According to ωB97X-D3(BJ), gaseous Co(CO)2(NO)(thf)⁺ (doublet, cation of: dicarbonyl(nitrosyl)(tetrahydrofuran)cobalt) has a minimum center–ligand bond length r(Co–C) of 1.943 Å, a largest Co–C separation between centre and ligand of 1.973 Å, a d(Co–N) of 1.810 Å, a distance from the cobalt centre to a ligand oxygen atom of 1.991 Å, a carbon–cobalt–carbon angle of 99 degrees and a smallest angle between Co–C and Co–N bonds at the same Co atom of 101 degrees.